DFT results

At the r2SCAN+rVV10 level, a top Zn atom (originally bonded to 3 O) carrying 2 acnac (the surface has 2 H on its O atoms; acnac = 4-iminopent-2-en-2-olate) on bare wz-ZnO(10-10) (cell area 1.34 nm²) (remark: a state may be metastable; crowded by its periodic images) shows a Bader charge of the Zn atom of 1.31 e, a total Bader charge of the ligands of -1.17 e, an outward displacement of the Zn atom of 2.18 Å, a length of the Zn atom's shortest bond to the surface of 1.96 Å and a number of the Zn atom's remaining bonds to the surface of 1.